Computed values

## Cs₂MoTlF₆ (Fm3̄m), (110) slab, 10.1 Å film
DFT (LDA) results
ionization potential: 3.02 eV

## Si, (111) slab, 15.8 Å film, hydrogen-capped
DFT-r2SCAN results
ionization potential: 4.90 eV

## ordered SrZr₀.₅Ti₀.₅O₃ (I4/m), (100) slab, 11.2 Å film
DFT-PBEsol results
ionization potential: 6.18 eV

## SiC, ultrathin sheet
DFT (LDA) results
ionization potential: 5.33 eV

## ordered Mg₀.₅Hg₀.₂₅Zn₀.₂₅Te (R3m), (112̄0) slab, 11.4 Å film
DFT-PBE results
ionization potential: 5.33 eV

## ordered In₀.₅Ga₀.₅Te (R3̄m), (112̄0) slab, 4.2 Å film
DFT-PBE results
ionization potential: 5.02 eV

## KAgO2 (P21/c), (010) surface, 3.7 Å film
HSE06@PBE results
ionization potential: 5.27 eV

## alpha-LiAlO₂, (112̄0) slab, 8.4 Å film
r²SCAN+D4 results
ionization potential: 6.09 eV